DFT results

At the DFT (r2SCAN) level, Ga2GeO5 (Cmcm) (temperature: 300, carriers: electrons, doping: 19) shows a thermoelectric power factor (PF) anisotropy ratio, best/worst axis, with electron doping optimised for the best axis (AMSET, T = 300 K) of 1.0, a maximum n-type thermoelectric figure of merit at 300 K for an assumed κ_L of 0.08, a deformation potential Ξ of the conduction band of 10.2 eV, an ε_∞ (AMSET input) of 3.7, a static dielectric constant used in AMSET of 18.6 and an effective polar optical phonon energy of 63 meV. At the DFT (r2SCAN) level, ZnAlAsSe (R3m) (temperature: 300, carriers: electrons, doping: 19) shows a thermoelectric power factor (PF) anisotropy ratio, best/worst axis, with electron doping optimised for the best axis (AMSET, T = 300 K) of 1.1, a maximum n-type thermoelectric figure of merit at 300 K for an assumed κ_L of 0.18, a deformation potential Ξ of the conduction band of 5.2 eV, an ε_∞ (AMSET input) of 7.3, a static dielectric constant used in AMSET of 10.0 and an effective polar optical phonon energy of 35 meV.